HfMoSi (P-62m) by PET-OMAD-S (machine-learned potential) → bulk modulus 179 GPa